Task: estimate the DFT (r2SCAN) result for Ga3AlN2P2 (Amm2).
Answer: formation energy -0.5 eV/atom